formula & system & functional & result \\
\hline
gas-phase conversion of VOCl$_{3}$ to VO(SiH$_{3}$)Cl$_{2}$ via silylation by Si$_{2}$H$_{6}$ with release of SiH$_{3}$Cl & - & ωB97X-D3(BJ) & d(V-Cl) for the reacting bond of reactant 1 2.12 Å; Mayer bond index for the V-Cl bond that reacts in the first reactant 1.12; Hirshfeld atomic charge on vanadium in reactant 1 0.45 e; Si–Si distance of the second reactant's reacting bond 2.33 Å; Mayer bond order of the reactive silicon–silicon bond in reactant 2 0.95; Hirshfeld charge q(Si) at the reaction centre of the second reactant 0.2 e \\
TS of the VCl$_{3}$ + HCl abstraction channel in the gas-phase reaction of H atoms with VCl$_{4}$ & on the triplet surface & ωB97X-D3(BJ) & length of the V-Cl bond being cleaved 2.13 Å; Mayer bond index of the breaking V···Cl bond 1.12; length of the developing hydrogen–chlorine bond 2.11 Å; Mayer bond order (MBO) of the H–Cl bond being formed 0.12 \\